{"compound": "3C-SiC", "system": "interstitial Ti atom (Ti_{i}), net charge +4 e", "method": "DFT-r2SCAN", "isotropic on-site force constant of Ti [eV/Å²]": 43.9}